DFT results

- alpha-quartz SiO2 in No. 154, Ge incorporated on the Si sublattice complexed with C incorporated on the O sublattice (Ge_{Si}–C_{O}), charge -1, C1 symmetry, local vibrational mode: the only one, an asymmetric Si-C-Ge stretch, in a phonon gap: HSE06 at r2SCAN's lattice (remark: its lab check passed, but had no case like this) harmonic frequency 1043 cm-1
- otherwise hydrogen-saturated 2×1 silicon (001) surface, band of the antisymmetric Si-H stretch of SiH3 bonded to Ge (2 modes per cell) at the reacting site after the step SiH3CH3(g) → SiH3* + CH3* (at neighbouring atoms of two dimers in one row (bare Ge and bare Ge)), in-plane cell area of 2.4 nm²: r2SCAN+rVV10 (remark: the product may have lower forms) intensity-weighted harmonic frequency ΣI_iω_i/ΣI_i 2214 cm-1, fundamental frequency in the Morse oscillator model 2137 cm-1, harmonic vibrational frequency upon H-to-D isotopic substitution 1600 cm-1
- C in Fd-3m, B on C's site next to interstitial H, charge 0, C1 but nearly Cs symmetry, local vibrational mode: the 3rd highest of 3: r2SCAN meta-GGA harmonic frequency 1400 cm-1, harmonic vibrational frequency with the defect's ¹¹B replaced by ¹⁰B 1427 cm-1
- InGaZnO4 in No. 10, O self-interstitial complexed with Al incorporated on the Zn sublattice (O_{i}–Al_{Zn}), Ga and Zn ordered in rows, charge -1, C1 symmetry, local vibrational mode: the 3rd highest of 5 found about its light atoms, mostly of atoms other than the defect's O and Al: r2SCAN meta-GGA (remark: its lab check passed, but had no case like this; further local modes may be missing) harmonic frequency 808 cm-1, harmonic vibrational frequency (84-site supercell, single k-point) 802 cm-1, ¹⁸O-labelled mode wavenumber in the harmonic approximation (label replacing the ¹⁶O of the defect) 806 cm-1
- rutile SnO2 in No. 136, H interstitial complexed with In incorporated on the Sn sublattice (H_{i}–In_{Sn}), charge 0, C1 symmetry, local vibrational mode: the highest of 3, mainly a stretch of O-H: r2SCAN meta-GGA harmonic frequency 3426 cm-1, harmonic LVM frequency ω after D-for-H substitution at the defect 2493 cm-1, harmonic wavenumber after ¹⁶O → ¹⁸O isotopic substitution of one oxygen atom 0.98 Å from the defect's hydrogen 3415 cm-1
- amorphous HfO2 with 6.7 OH/nm², band of the bend of OH bonded to Hf (mixed with the bend of OH bonded to two Hf; the lower in wavenumber of 2 such; one mode per cell), in-plane cell area of 1.2 nm²: DFT (PBEsol) (remark: such values missed their lab check in r2SCAN+rVV10; one small patch, and a learned potential made the glass) harmonic vibrational frequency 525 cm-1
- gaseous CoClBr⁻, triplet, anion of: bromochlorocobalt: ωB97X-D3(BJ) vibrational wavenumber in the harmonic approximation (mode 1 out of 4, lowest first) 90 cm-1, vibrational wavenumber in the harmonic approximation (mode 2 out of 4, lowest first) 90 cm-1, vibrational wavenumber in the harmonic approximation (mode 3 out of 4, lowest first) 219 cm-1, vibrational wavenumber in the harmonic approximation (mode 4 out of 4, lowest first) 371 cm-1
- clean (0001) surface of ruthenium, band of the C-H stretch of CH3 bonded to N (the highest in wavenumber of 5 such; one mode per cell) at the reacting site after the step Hf(NMe2)4 → Hf(NMe2)3* + NMe2*, in-plane cell area of 1.0 nm²: DFT (PBEsol) (remark: such values missed their lab check in r2SCAN+rVV10; the product may have lower forms) harmonic vibrational frequency 3022 cm-1